Calculated properties

Formula & Symmetry & Functional & Remark & Result \\
\hline
ZrSiC$_2$ & P6$_3$mc & HSE06@PBE & - & calculated smallest direct gap 1.701 eV \\
NiAuCu$_2$In$_2$ & P-6m2 & PBEsol & doubtful: it includes the strain energy of another functional's geometry & formation energy 0.0 eV/atom \\